## HfTiFe3Ga (space group R3m, #160), j: 0.41, double counting: fixed, bands: r2scan, kelvin: 600
r2SCAN+DMFT at 600 K with J = 0.41 eV and a fixed double counting, paramagnetic results
theoretical paramagnetic-phase band gap from dynamical mean-field theory: 0.0 eV
largest long-time local moment (z component, paramagnetic DMFT): 0.59 μB
maximum root-mean-square z component of the instantaneous local moment in DMFT: 1.71 μB

## CuNiO3 (space group Cmmm, #65), double counting: following, bands: r2scan, kelvin: 600
r2SCAN+DMFT at 600 K, paramagnetic results
theoretical paramagnetic-phase band gap from dynamical mean-field theory: 0.0 eV
largest long-time local moment (z component, paramagnetic DMFT): 0.79 μB
maximum root-mean-square z component of the instantaneous local moment in DMFT: 1.21 μB

## SrCo2Rh3 (space group P6/mmm, #191), double counting: fixed, bands: pbesol, kelvin: 600
PBEsol+DMFT at 600 K with a fixed double counting, paramagnetic results
theoretical paramagnetic-phase band gap from dynamical mean-field theory: 0.0 eV
mass renormalisation factor within DMFT: 2.83
linear specific-heat coefficient γ (DMFT, per f.u.): 82.6 mJ/(mol K²)
largest long-time local moment (z component, paramagnetic DMFT): 1.35 μB
maximum root-mean-square z component of the instantaneous local moment in DMFT: 1.81 μB

## Ge2ReO6 (space group P-31m, #162), double counting: following, kelvin: 600
r2SCAN+DMFT at 600 K, paramagnetic results
theoretical paramagnetic-phase band gap from dynamical mean-field theory: 1.9 eV
largest long-time local moment (z component, paramagnetic DMFT): 2.69 μB
maximum root-mean-square z component of the instantaneous local moment in DMFT: 2.89 μB

## Hf3V2C2 (space group I4/mmm, #139), double counting: fixed, bands: pbesol, kelvin: 600
PBEsol+DMFT at 600 K with a fixed double counting, paramagnetic results
theoretical paramagnetic-phase band gap from dynamical mean-field theory: 0.0 eV
mass renormalisation factor within DMFT: 1.42
linear specific-heat coefficient γ (DMFT, per f.u.): 25.5 mJ/(mol K²)
largest long-time local moment (z component, paramagnetic DMFT): 0.64 μB
maximum root-mean-square z component of the instantaneous local moment in DMFT: 1.98 μB

## C15 TiFe2 (space group Fd-3m)
PBEsol+DMFT at 600 K with a fixed double counting, paramagnetic results
theoretical paramagnetic-phase band gap from dynamical mean-field theory: 0.0 eV
mass renormalisation factor within DMFT: 1.95
linear specific-heat coefficient γ (DMFT, per f.u.): 30.3 mJ/(mol K²)
maximum root-mean-square z component of the instantaneous local moment in DMFT: 1.98 μB
largest long-time local moment (z component, paramagnetic DMFT): 0.82 μB

## CoRu2 (space group R-3m), double counting: fixed, bands: pbesol, kelvin: 600
PBEsol+DMFT at 600 K with a fixed double counting, paramagnetic results
theoretical paramagnetic-phase band gap from dynamical mean-field theory: 0.0 eV
mass renormalisation factor within DMFT: 2.02
linear specific-heat coefficient γ (DMFT, per f.u.): 22.4 mJ/(mol K²)
largest long-time local moment (z component, paramagnetic DMFT): 1.04 μB
maximum root-mean-square z component of the instantaneous local moment in DMFT: 1.74 μB

## Co3Ni2PdCu4 (space group P4/mmm, #123), double counting: fixed, bands: pbesol, kelvin: 600
PBEsol+DMFT at 600 K with a fixed double counting, paramagnetic results
theoretical paramagnetic-phase band gap from dynamical mean-field theory: 0.0 eV
mass renormalisation factor within DMFT: 2.20
linear specific-heat coefficient γ (DMFT, per f.u.): 73.7 mJ/(mol K²)
largest long-time local moment (z component, paramagnetic DMFT): 0.90 μB
maximum root-mean-square z component of the instantaneous local moment in DMFT: 1.66 μB

## Mo(N3)3 (space group Pm-3m), double counting: following, bands: r2scan, kelvin: 600
r2SCAN+DMFT at 600 K, paramagnetic results
theoretical paramagnetic-phase band gap from dynamical mean-field theory: 0.0 eV
mass renormalisation factor within DMFT: 1.26
linear specific-heat coefficient γ (DMFT, per f.u.): 9.4 mJ/(mol K²)
largest long-time local moment (z component, paramagnetic DMFT): 0.42 μB
maximum root-mean-square z component of the instantaneous local moment in DMFT: 1.75 μB

## NbMn2 Laves phase, double counting: fixed, bands: r2scan, kelvin: 600
r2SCAN+DMFT at 600 K with a fixed double counting, paramagnetic results
theoretical paramagnetic-phase band gap from dynamical mean-field theory: 0.0 eV
largest long-time local moment (z component, paramagnetic DMFT): 0.94 μB
maximum root-mean-square z component of the instantaneous local moment in DMFT: 2.27 μB

## Nb3Fe2Pd (space group Fd-3m, #227), double counting: fixed, bands: r2scan, kelvin: 600
r2SCAN+DMFT at 600 K with a fixed double counting, paramagnetic results
theoretical paramagnetic-phase band gap from dynamical mean-field theory: 0.0 eV
mass renormalisation factor within DMFT: 1.30
linear specific-heat coefficient γ (DMFT, per f.u.): 19.4 mJ/(mol K²)
largest long-time local moment (z component, paramagnetic DMFT): 0.50 μB
maximum root-mean-square z component of the instantaneous local moment in DMFT: 1.89 μB

## CoPd5Ge3 (space group Amm2, #38), double counting: fixed, bands: r2scan, kelvin: 600
r2SCAN+DMFT at 600 K with a fixed double counting, paramagnetic results
theoretical paramagnetic-phase band gap from dynamical mean-field theory: 0.0 eV
mass renormalisation factor within DMFT: 1.43
linear specific-heat coefficient γ (DMFT, per f.u.): 14.8 mJ/(mol K²)
largest long-time local moment (z component, paramagnetic DMFT): 0.47 μB
maximum root-mean-square z component of the instantaneous local moment in DMFT: 1.45 μB

## In3Ti2S8 (space group Imm2, #44), double counting: fixed, bands: pbesol, kelvin: 600
PBEsol+DMFT at 600 K with a fixed double counting, paramagnetic results
theoretical paramagnetic-phase band gap from dynamical mean-field theory: 0.0 eV
mass renormalisation factor within DMFT: 1.90
linear specific-heat coefficient γ (DMFT, per f.u.): 34.5 mJ/(mol K²)
largest long-time local moment (z component, paramagnetic DMFT): 0.40 μB
maximum root-mean-square z component of the instantaneous local moment in DMFT: 1.48 μB

## NiNb3S6 (space group P6322, #182), double counting: fixed, bands: pbesol, kelvin: 600
PBEsol+DMFT at 600 K with a fixed double counting, paramagnetic results
theoretical paramagnetic-phase band gap from dynamical mean-field theory: 0.0 eV
mass renormalisation factor within DMFT: 1.66
linear specific-heat coefficient γ (DMFT, per f.u.): 42.7 mJ/(mol K²)
largest long-time local moment (z component, paramagnetic DMFT): 0.62 μB
maximum root-mean-square z component of the instantaneous local moment in DMFT: 1.68 μB
experiment: NiNb3S6 (P6322): band gap 0 eV (metallic, no gap)

## Ni2Pd3Au (space group Pmma, #51)
PBEsol+DMFT at 600 K with a fixed double counting, paramagnetic results
theoretical paramagnetic-phase band gap from dynamical mean-field theory: 0.0 eV
mass renormalisation factor within DMFT: 2.10
linear specific-heat coefficient γ (DMFT, per f.u.): 69.8 mJ/(mol K²)
maximum root-mean-square z component of the instantaneous local moment in DMFT: 1.08 μB
largest long-time local moment (z component, paramagnetic DMFT): 0.60 μB

## ErCoGe (space group Pnma, #62)
PBEsol+DMFT at 600 K with a fixed double counting, paramagnetic results
remark: 4f levels left out; 4f moments left out
theoretical paramagnetic-phase band gap from dynamical mean-field theory: 0.0 eV
mass renormalisation factor within DMFT: 1.30
linear specific-heat coefficient γ (DMFT, per f.u.): 6.2 mJ/(mol K²)
maximum root-mean-square z component of the instantaneous local moment in DMFT: 1.46 μB
largest long-time local moment (z component, paramagnetic DMFT): 0.20 μB